DFT results

Task: estimate the vdW-DF3-opt2 result for B₄AsN₃ [P-43m].
Answer: formation energy referenced to the F-43m phases of BN and BAs 672.7 meV atom⁻¹